DFT results

1. clean TiN(100), surface Ti atom (bonded to 5 N, and to N of the adsorbate; 0.1 Å above the adsorbate-free surface's top heavy atom) beside the adsorbed product of the step HfCp(NMe2)3 → Hf(C5H5)(NMe2)2* + NMe2*, 0.86 nm⁻² coverage: r2SCAN on r2SCAN+rVV10 geometries (remark: the program warned about the relaxation's electronic state; the product may have lower forms) Bader charge of Ti (ground state) 1.96 e, Bader charge of Ti (with the core hole, counting its charge) 1.58 e